First-principles data

Compound & Symmetry & Functional & Cell volume per atom [A^3/atom] \\
\hline
C28H22Cl2N4O8Re2 & P-1 & r²SCAN+rVV10 & 11.1 \\
Hf2V3Ir & R-3m & r²SCAN & 16.1 \\
Y$_{4}$SiTe$_{3}$ & Cmmm & r²SCAN+rVV10 & 28.1 \\
K2SrMgSb2 & Pmc21 & r²SCAN+rVV10 & 33.3 \\